DFT results

r2SCAN meta-GGA run on CuAu5Zn8 (I-4) finished: electron occupation of the 3d subshell per copper atom = 9.8, centre of gravity of the occupied Cu 3d states with respect to the Fermi energy = -3.42 eV, electron occupation of the 5d subshell per gold atom = 9.8, centre of gravity of the occupied Au 5d states with respect to the Fermi energy = -4.99 eV, electron occupation of the 3d subshell per zinc atom = 10, centre of gravity of the occupied Zn 3d states with respect to the Fermi energy = -7.73 eV
r2SCAN meta-GGA run on PbCd(SeO4)2 (R-3) finished: electron occupation of the 6s subshell per lead atom = 2.0, occupied Pb 6s band center relative to the valence band maximum = -5.19 eV, electron occupation of the 6p subshell per lead atom = 0.8, occupied Pb 6p band center relative to the valence band maximum = -2.55 eV, electron occupation of the 4d subshell per cadmium atom = 9.9, occupied Cd 4d band center relative to the valence band maximum = -5.56 eV
r2SCAN meta-GGA run on Nb4C2SbP (P-6m2) finished: electron occupation of the 4d subshell per niobium atom = 4.2, centre of gravity of the occupied Nb 4d states with respect to the Fermi energy = -3.62 eV, electron occupation of the 2p subshell per carbon atom = 3.2, centre of gravity of the occupied C 2p states with respect to the Fermi energy = -4.65 eV, electron occupation of the 5s subshell per antimony atom = 1.5, centre of gravity of the occupied Sb 5s states with respect to the Fermi energy = -10.28 eV
r2SCAN+rVV10 run on RbKCl2 (R-3m) finished: electron occupation of the 4p subshell per rubidium atom = 6.0, occupied Rb 4p band center relative to the valence band maximum = -8.18 eV, electron occupation of the 3p subshell per potassium atom = 6.0, occupied K 3p band center relative to the valence band maximum = -10.79 eV, electron occupation of the 3p subshell per chlorine atom = 5.8, occupied Cl 3p band center relative to the valence band maximum = -0.38 eV